First-principles data

orthorhombic InRh$_{4}$Ca$_{2}$Sb$_{3}$ (C222), cadmium replacing antimony (Cd$_{\mathrm{Sb}}$) (5-fold site), 1 of 9 replaced by vdW-DF-cx -> density of states within about 0.4 eV of the Fermi level 0.580 states/eV per atom